DFT results

Ge3Pb4Si (space group R3m, #160) by HSEsol -> atomic volume 29 Å³ per atom